Simulation summary

B2 MnNi in Pm-3m, no. 221, under uniaxial strain of +0.8% in the [110] direction by DFT (LDA) → magnetic moment 2.16 Bohr magnetons per atom
Ti2CdC in Cm, no. 8 by GAM → cell volume per atom 15.2 Å³ per atom
Ti2AlN in P63/mmc, -0.5% biaxial strain in the (0001) plane by DFT-PBEsol → electronic density of states near the Fermi level (within about 0.2 eV) 0.458 states/eV per atom, strain energy per atom 0.740 meV atom⁻¹, average in-plane stress (tensile positive) -1.763 GPa
SrCa2As2 in P-3m1 by r2SCAN+SOC → direction-averaged hole mass m_h (harmonic mean) 0.613 m₀
AlZrAu2 in P4/mmm, no. 123 by r2SCAN+D3(BJ) → cell volume per atom 17.4 Å³ per atom
TiSi4C5 in I-4, no. 82, (001) plane strained biaxially by +2.4% by MS0 → computed band gap 2.27 eV
HfAuSn in F-43m by DFT-HSE06 → computed band gap 0.00 eV
MoZrN in Pmn21, no. 31 by DFT-PBEsol (remark: without LO-TO splitting) → maximum zone-center phonon frequency (no LO-TO splitting) 576 cm-1
FrLi3S2 in P-3m1, +2% biaxial strain in the (10-10) plane, other dimensions held by DD-PBE0 → computed band gap 4.95 eV
NbS2 (niobium disulphide) in C2/m, no. 12 by r2SCAN+D3(BJ) → cell volume per atom 19.3 Å³ per atom
SnTiHfBa3O9 in P3m1, no. 156 by DFT-PBEsol → formation energy -3.05 eV/atom
TiP (titanium monophosphide) in Fm-3m, no. 225 by DFT-PBEsol → cell volume per atom 15.0 Å³ per atom
SnSrK2S4 in I-42m, no. 121 by WC → average electron effective mass 0.37 m₀
BiSbSTeSe in Cm by r2SCAN+D3(BJ) → average electron effective mass 0.18 m₀
Zn2Au4YLa5 in I4mm, no. 107 by DFT (LDA) → electronic density of states near the Fermi level (within about 0.4 eV) 0.924 states/eV per atom
Cu4AuHf in F-43m, no. 216 by r2SCAN-L → electronic density of states near the Fermi level (within about 0.2 eV) 0.508 states/eV per atom
Sr3SeTe2 in Immm, no. 71 by DFT-r2SCAN → formation energy -2.14 eV/atom
Ca2ZnNi2 in Immm, +1.6% biaxial strain in the (100) plane, other dimensions held by DFT-r2SCAN (remark: without LO-TO splitting) → maximum zone-center phonon frequency (no LO-TO splitting) 212 cm-1
BaPbS2 in Pm by DFT-r2SCAN → cell volume per atom 30.9 Å³ per atom
GaCuPdRu in Pmmm, no. 47 by PET-OMAD-S (machine-learned potential) (remark: without LO-TO splitting) → maximum zone-center phonon frequency (no LO-TO splitting) 261 cm-1
ZrSiO4 (zirconium orthosilicate) in I-4m2, no. 119 by DFT-PBEsol → formation energy -2.94 eV/atom [lab value: ZrSiO4 (phase not stated): formation enthalpy -2036 kJ/mol (298 K)]
Rh2TaB4 in Immm, no. 71, under uniaxial strain of +0.75% in the [001] direction by DFT-HSE06 → cell volume per atom 9.4 Å³ per atom
Zn4HfZr in F-43m, no. 216, keeping the ZrTiZn4 lattice by SCAN+rVV10 → electronic density of states near the Fermi level (within about 0.2 eV) 1.130 states/eV per atom
Ga4Ca in I4/mmm, no. 139 by DFT (LDA) → formation energy -0.40 eV/atom
Ca2Au3 in P-3m1, on the lattice of Ca2Cu3 by DFT-r2SCAN → mean nearest-neighbour (NN) spacing 2.731 Å, average Au-site bond length (first coordination sphere) 3.016 Å
AlGa3Ir4 in P4/mmm, no. 123 by PET-OMat-S (machine-learned potential) → arithmetic mean of the Voigt and Reuss shear moduli 59.31 GPa, VRH-averaged elastic modulus E 162.9 GPa, C11 266.2 GPa, C12 185.7 GPa, C13 193.8 GPa, C33 254.2 GPa
Zr3CdN in Pmmm, no. 47 by DFT-r2SCAN → mass density 7.124 g cm⁻³, mean nearest-neighbour (NN) spacing 2.419 Å, lattice constant a 3.325 Å, unit-cell edge length b 4.405 Å, c 6.367 Å, mean distance d_avg of the 12 nearest atoms from the Cd site 3.232 Å
AgNiTi2 in P4/mmm, no. 123 by vdW-DF-cx (remark: doubtful: it includes the strain energy of another functional's geometry) → formation energy -0.15 eV/atom
CdZnRb2OSe2 in Cm, no. 8 by SevenNet-l3i5 (machine-learned potential) → Debye temperature derived from elastic moduli 177.3 K
In3AlCd2Y6 in I4mm, no. 107 by DFT-PBEsol → cell volume per atom 24.9 Å³ per atom
FeMnNb4Ta4 in Cmmm, no. 65 by DFT-r2SCAN → lowest zone-centre optic mode frequency (negative when imaginary) 76.34 cm-1
Zn2MgRb2Se4 in C2/m, no. 12 by r2SCAN-L → cell volume per atom 26.3 Å³ per atom